When Cs$_2$MgCdF$_6$ in Fm-3m is calculated with r2SCAN+U, scaled to measurement, the E$_{em}$(Mn²⁺) from r²SCAN+U is 2.18 eV. We ran r2SCAN+U, scaled to measurement on double perovskite La$_2$MgGeO$_6$ and found that its E$_{em}$(Mn²⁺) from r²SCAN+U is 1.67 eV.